GaSnTe2 (P4/mmm, no. 123) / r2SCAN / mean density of states in a window of roughly ±0.2 eV centred on E_F: 0.478 states/eV per atom / ⟨v_F⟩: 6.623 10⁵ m/s